First-principles data

HfZrO4 (HZO) [Pc], W on the Hf site neighboring Mg on the Hf site (WHf–MgHf), polar orthorhombic phase, Hf and Zr in alternate (001) planes, charge -2, spin 1, about C1 symmetry, nucleus: W with 7 O at 2.02 to 2.29 Å, part of the defect and with the most spin
functional: HSE
remark: transition-metal guests' couplings missed their lab check; much of the isotropic part may be the PAW potential's error; the PAW potential made test molecules' isotropic parts too large; the orbital term is left out, and may be large; the isotropic part lacks core polarization; in a test radical the isotropic part was over 25% off the all-electron value
¹⁸³W hyperfine tensor principal value of smallest magnitude: -163 MHz
¹⁸³W A-tensor principal component with the second-largest absolute value: -190 MHz
largest-magnitude principal value of the ¹⁸³W hyperfine tensor: -194 MHz